Calculated properties

Within r2SCAN+rVV10, a free-standing (100) film of 6 cation layers cut from rock salt (Fm-3m) GaN (bare) (remark: not checked against measurements) is found to have a surface stress along the cell's 2.98 Å edge (positive if tensile) of 4.17 N/m, a surface stress perpendicular to the cell's 2.98 Å edge (positive if tensile) of 4.12 N/m and a magnitude of the shear surface stress along the cell's 2.98 Å edge of 0.01 N/m.